Calculated properties

With MS2, we obtain for BAl3P3Sb (P3m1) (remark: doubtful: it includes the strain energy of another functional's geometry) a heat of formation of -0.21 eV per atom. With HISS, we obtain for CaLa2Zn3 (P4/mmm) a density of electronic states g(E) within roughly 0.2 eV on either side of the Fermi level of 0.638 states/eV per atom. With HSEsol, we obtain for Ca₂SbN₃ (C2/c) a volume per atom of 15.5 Å^3/atom. Calculations on ZrGe₂O₆ (P-31m) with DFT (LDA) yield a mean high-frequency relative permittivity of 4.609, a static refractive index n(0) averaged over directions of 2.147 and a signed birefringence (n_ε − n_ω) of 0.019. With DFT-r2SCAN, we obtain for SnGe₃Si₆ (I-4m2) (ε_[110] = -2%, uniaxial) a volume per atom of 22.0 Å^3/atom. With GW (G₀W₀@r²SCAN), we obtain for GeSi₅N₈ (F-43m) (at p = 6 GPa) a calculated E_g of 5.22 eV. With MACE-MPA-0 (machine-learned potential), we obtain for Pd₅Cu (P4/mmm) a heat of formation of -0.05 eV per atom. With DFT-r2SCAN, we obtain for CrGa₂Te₄ (P-3m1) a density of electronic states g(E) within roughly 0.2 eV on either side of the Fermi level of 0.337 states/eV per atom, a spin polarization P close to the Fermi level of 58.15 % and a largest on-site spin moment of 3.736 Bohr magnetons.